Calculated properties

[r²SCAN] amorphous 1:3:6 indium-gallium-zinc oxide, In atom (with a share of the trapped electrons; neighbours O at 2.18, 2.18, 2.28 and 2.34 Å; nearest metal In at 3.16 Å; 2.04 Å from the defect) at an O vacancy (charge 0; the missing O was bonded to 3 In and 1 Zn; nearest metals In at 2.0 Å, Zn at 2.4 Å, In at 2.5 Å, In at 2.5 Å and In at 3.0 Å) (remark: such values missed their lab check, which had only other elements; a learned potential made the glass; it may ionize in a larger cell; the sign means little, as η is near 1): ¹¹⁵In NQCC (C_Q) = 182 MHz, EFG tensor asymmetry = 0.93
[HSE06 on r2SCAN geometries] amorphous 10:1:1 indium-gallium-zinc oxide, In atom (bonded to 6 O at 2.10 to 2.50 Å), no defects, quench #5 (remark: such values missed their lab check, which had only other elements; a learned potential made the glass): ¹¹⁵In NQCC (C_Q) = -232 MHz
[r²SCAN] amorphous 5:1:6 indium-gallium-zinc oxide, In atom (bonded to 4 O; to 5 O without the defect; 2.31 Å from the defect) at an O vacancy (charge +2; the missing O was bonded to 2 In and 2 Zn; nearest metals Zn at 2.1 Å, In at 2.2 Å, In at 2.3 Å, Zn at 2.4 Å and Zn at 3.2 Å) (remark: such values missed their lab check, which had only other elements; a learned potential made the glass): ¹¹⁵In NQCC (C_Q) = -216 MHz, EFG tensor asymmetry = 0.62
[LAK on r2SCAN geometries] amorphous 2:3:1 indium-gallium-zinc oxide, In atom (bonded to 6 O; 3.97 Å from the defect) at interstitial H (charge -1; as a hydroxyl; nearest metals Zn at 2.3 Å, Zn at 2.4 Å, Ga at 2.5 Å, Ga at 2.6 Å and Zn at 2.7 Å) (remark: such values missed their lab check, which had only other elements; a learned potential made the glass; metals trap two of the electrons, and in HSE06 such forms are almost never as stable as charge +1): ¹¹⁵In NQCC (C_Q) = -231 MHz
[r²SCAN] amorphous In-Ga-O with In:Ga = 1:5, In atom (neighbours O at 2.12, 2.14, 2.14, 2.16, 2.22 and 2.43 Å; nearest metal Ga at 3.09 Å; 3.91 Å from the defect) at interstitial H (charge +1; as a hydroxyl; nearest metals Ga at 2.5 Å, Ga at 2.6 Å, In at 2.8 Å, Ga at 2.8 Å and Ga at 2.8 Å) (remark: such values missed their lab check, which had only other elements; a learned potential made the glass; includes a lasting rearrangement of the glass): ¹¹⁵In NQCC (C_Q) = 281 MHz, EFG tensor asymmetry = 0.02
[LAK on r2SCAN geometries] amorphous In-Ga oxide (In:Ga = 3:1), In atom (bonded to 5 O; 2.83 Å from the defect) at an O vacancy (charge +2; the missing O was bonded to 3 In; nearest metals In at 2.4 Å, In at 2.6 Å, In at 2.8 Å, In at 2.8 Å and Ga at 2.9 Å) (remark: such values missed their lab check, which had only other elements; a learned potential made the glass): ¹¹⁵In NQCC (C_Q) = 188 MHz
[HSE06 on r2SCAN geometries] amorphous In-Zn-O with In:Zn = 1:2, In atom (bonded to 6 O at 2.08 to 2.31 Å), no defects, quench #5 (remark: such values missed their lab check, which had only other elements; a learned potential made the glass): ¹¹⁵In NQCC (C_Q) = 205 MHz
[r²SCAN] amorphous In-Zn-O with In:Zn = 1:1, In atom (bonded to 5 O; 2.59 Å from the defect) at interstitial H (charge +1; as a hydroxyl; nearest metals Zn at 2.3 Å, Zn at 2.3 Å, Zn at 2.6 Å, In at 2.6 Å and In at 2.8 Å) (remark: such values missed their lab check, which had only other elements; a learned potential made the glass): ¹¹⁵In NQCC (C_Q) = -266 MHz, EFG tensor asymmetry = 0.27
[HSE06 on r2SCAN geometries] amorphous In2O3, In atom (bonded to 5 O; 2.66 Å from the defect) at interstitial H (charge -1; as a hydroxyl; nearest metals In at 2.6 Å, In at 2.7 Å, In at 2.8 Å, In at 2.8 Å and In at 2.9 Å) (remark: such values missed their lab check, which had only other elements; a learned potential made the glass; metals trap two of the electrons, and in HSE06 such forms are almost never as stable as charge +1; includes a lasting rearrangement of the glass; the sign means little, as η is near 1): ¹¹⁵In NQCC (C_Q) = 351 MHz
[r²SCAN] amorphous In-Ga-O with In:Ga = 1:1, In atom (neighbours O at 2.09, 2.14, 2.19, 2.26, 2.34 and 2.52 Å; nearest metal In at 3.13 Å; 2.22 Å from the defect) at an O vacancy (charge +2; the missing O was bonded to 4 In; nearest metals In at 2.1 Å, In at 2.2 Å, In at 2.2 Å, In at 2.2 Å and Ga at 3.4 Å) (remark: such values missed their lab check, which had only other elements; a learned potential made the glass): ¹¹⁵In NQCC (C_Q) = 231 MHz, EFG tensor asymmetry = 0.72
[HSE06 on r2SCAN geometries] amorphous 4:1:1 indium-gallium-zinc oxide, In atom (bonded to 6 O at 2.15 to 2.24 Å), no defects, quench #6 (remark: such values missed their lab check, which had only other elements; a learned potential made the glass): ¹¹⁵In NQCC (C_Q) = 78 MHz
[HSE06 on r2SCAN geometries] amorphous In-Ga-O with In:Ga = 2:1, In atom (with a share of the trapped electrons; neighbours O at 2.12, 2.20 and 2.26 Å; nearest metal Ga at 2.88 Å; 1.81 Å from the defect) at an O vacancy (charge 0; the missing O was bonded to 2 In and 2 Ga; nearest metals In at 1.8 Å, Ga at 1.8 Å, In at 2.1 Å, Ga at 2.3 Å and Ga at 3.7 Å) (remark: such values missed their lab check, which had only other elements; a learned potential made the glass): ¹¹⁵In NQCC (C_Q) = -364 MHz, EFG tensor asymmetry = 0.75
[r²SCAN] amorphous In-Zn-O with In:Zn = 2:1, In atom (bonded to 6 O at 2.14 to 2.25 Å), no defects, quench #7 (remark: such values missed their lab check, which had only other elements; a learned potential made the glass): ¹¹⁵In NQCC (C_Q) = 143 MHz, EFG tensor asymmetry = 0.64
[HSE06 on r2SCAN geometries] low-density a-InGaZnO4 model with ρ = 5.53 g·cm⁻³, In atom (bonded to 4 O; to 5 O without the defect; 2.79 Å from the defect) at an O vacancy holding two H (charge 0; as two H on metals; the missing O was bonded to 3 In and 1 Ga; nearest metals Ga at 1.9 Å, In at 2.3 Å, In at 2.4 Å, In at 2.8 Å and Zn at 3.3 Å) (remark: such values missed their lab check, which had only other elements; a learned potential made the glass; includes a lasting rearrangement of the glass): ¹¹⁵In NQCC (C_Q) = -231 MHz
[HSE06 on r2SCAN geometries] amorphous In-Zn-O with In:Zn = 5:1, In atom (bonded to 6 O; 3.77 Å from the defect) at an O vacancy (charge 0; the missing O was bonded to 3 In; nearest metals In at 1.8 Å, In at 1.9 Å, In at 2.4 Å, Zn at 3.0 Å and In at 3.8 Å) (remark: such values missed their lab check, which had only other elements; a learned potential made the glass; the sign means little, as η is near 1): ¹¹⁵In NQCC (C_Q) = 128 MHz
[r²SCAN] amorphous 5:1:3 indium-gallium-zinc oxide, In atom (bonded to 5 O at 2.08 to 2.21 Å), no defects, quench #5 (remark: such values missed their lab check, which had only other elements; a learned potential made the glass): ¹¹⁵In NQCC (C_Q) = 258 MHz, EFG tensor asymmetry = 0.60
[LAK on r2SCAN geometries] amorphous 3:1:1 indium-gallium-zinc oxide, In atom (bonded to 5 O; 2.75 Å from the defect) at interstitial H (charge +1; as a hydroxyl; nearest metals Zn at 2.3 Å, Zn at 2.5 Å, In at 2.6 Å, In at 2.8 Å and In at 2.8 Å) (remark: such values missed their lab check, which had only other elements; a learned potential made the glass; includes a lasting rearrangement of the glass): ¹¹⁵In NQCC (C_Q) = 157 MHz
[HSE06 on r2SCAN geometries] amorphous 1:4:1 indium-gallium-zinc oxide, In atom (bonded to 6 O; 2.69 Å from the defect) at interstitial H (charge +1; as a hydroxyl; nearest metals Ga at 2.4 Å, In at 2.7 Å, Ga at 3.0 Å, Zn at 3.1 Å and Ga at 3.4 Å) (remark: such values missed their lab check, which had only other elements; a learned potential made the glass; the sign means little, as η is near 1): ¹¹⁵In NQCC (C_Q) = -137 MHz
[HSE06 on r2SCAN geometries] amorphous 1:1:2 indium-gallium-zinc oxide, In atom (bonded to 5 O; 2.83 Å from the defect) at interstitial H (charge -1; as a hydroxyl; nearest metals Zn at 2.4 Å, Zn at 2.5 Å, Zn at 2.6 Å, Zn at 2.7 Å and In at 2.8 Å) (remark: such values missed their lab check, which had only other elements; a learned potential made the glass; it may ionize in a larger cell; metals trap two of the electrons, and in HSE06 such forms are almost never as stable as charge +1): ¹¹⁵In NQCC (C_Q) = -192 MHz
[r²SCAN] amorphous 3:2:1 indium-gallium-zinc oxide, In atom (bonded to 4 O; 3.29 Å from the defect) at an O vacancy holding one H (charge +1; as H on metal; the missing O was bonded to 1 In, 2 Ga and 1 Zn; nearest metals Ga at 1.9 Å, In at 2.4 Å, Zn at 2.5 Å, Ga at 2.6 Å and Ga at 3.5 Å) (remark: such values missed their lab check, which had only other elements; a learned potential made the glass): ¹¹⁵In NQCC (C_Q) = 287 MHz, EFG tensor asymmetry = 0.35
[LAK on r2SCAN geometries] amorphous In-Ga-O with In:Ga = 1:2, In atom (bonded to 6 O; 2.91 Å from the defect) at interstitial H (charge +1; as a hydroxyl; nearest metals Ga at 2.3 Å, Ga at 2.5 Å, Ga at 2.6 Å, In at 2.8 Å and In at 2.9 Å) (remark: such values missed their lab check, which had only other elements; a learned potential made the glass): ¹¹⁵In NQCC (C_Q) = 191 MHz
[HSE06 on r2SCAN geometries] amorphous 2:1:2 indium-gallium-zinc oxide, In atom (bonded to 4 O; 3.82 Å from the defect) at an O vacancy (charge 0; the missing O was bonded to 1 In, 1 Ga and 1 Zn; nearest metals Ga at 1.7 Å, Zn at 1.8 Å, Zn at 2.6 Å, In at 2.9 Å and Ga at 3.7 Å) (remark: such values missed their lab check, which had only other elements; a learned potential made the glass): ¹¹⁵In NQCC (C_Q) = 224 MHz
[HSE06 on r2SCAN geometries] amorphous 2:1:3 indium-gallium-zinc oxide, In atom (with a share of the trapped electrons; neighbours O at 2.10, 2.15, 2.22 and 2.37 Å; nearest metal Zn at 2.77 Å; 1.71 Å from the defect) at an O vacancy (charge 0; the missing O was bonded to 2 In, 1 Ga and 1 Zn; nearest metals In at 1.7 Å, Zn at 1.9 Å, Ga at 2.1 Å, In at 2.7 Å and Zn at 3.7 Å) (remark: such values missed their lab check, which had only other elements; a learned potential made the glass): ¹¹⁵In NQCC (C_Q) = -206 MHz, EFG tensor asymmetry = 0.72
[r²SCAN] amorphous 3:1:2 indium-gallium-zinc oxide, In atom (bonded to 5 O; to 6 O without the defect; 2.09 Å from the defect) at an O vacancy with one H 2.8 Å away (charge -1; as H on metal; the missing O was bonded to 2 In, 1 Ga and 1 Zn; the metals nearest to the vacant site are In at 1.5 Å, In at 2.1 Å, Zn at 2.2 Å, Ga at 2.2 Å and Ga at 3.4 Å) (remark: such values missed their lab check, which had only other elements; a learned potential made the glass; metals trap two of the electrons, and in HSE06 such forms are almost never as stable as charge +1): ¹¹⁵In NQCC (C_Q) = 170 MHz, EFG tensor asymmetry = 0.82
[HSE06 on r2SCAN geometries] amorphous 2:1:1 indium-gallium-zinc oxide, In atom (bonded to 6 O at 2.11 to 2.25 Å), no defects, quench #8 (remark: such values missed their lab check, which had only other elements; a learned potential made the glass): ¹¹⁵In NQCC (C_Q) = 106 MHz
[r²SCAN] amorphous 1:2:1 indium-gallium-zinc oxide, In atom (bonded to 5 O; 3.59 Å from the defect) at an O vacancy (charge 0; the missing O was bonded to 2 Ga and 1 Zn; nearest metals Ga at 1.6 Å, Ga at 1.9 Å, Zn at 2.6 Å, Ga at 3.0 Å and Ga at 3.1 Å) (remark: such values missed their lab check, which had only other elements; a learned potential made the glass): ¹¹⁵In NQCC (C_Q) = -67 MHz, EFG tensor asymmetry = 0.89